amorphous InGaZnO₄ quenched at 3 K/ps, Zn atom (neighbours O at 1.92, 1.94, 2.01 and 2.07 Å; H at 1.83 Å; nearest metal Zn at 2.90 Å; 1.83 Å from the defect) at interstitial H (charge 0; as H on metal; nearest metals Zn at 1.8 Å, Ga at 2.2 Å, Zn at 2.4 Å, Zn at 2.6 Å and Ga at 2.7 Å) by HSE06 on r2SCAN geometries (remark: a learned potential made the glass; this form is never the stable one in HSE06) → s-projected atomic spin population (PAW sphere) -0.009 electrons, spin-up minus spin-down p occupancy of the atom's PAW sphere 0.002 electrons, d-projected spin population within the atomic PAW sphere 0.051 electrons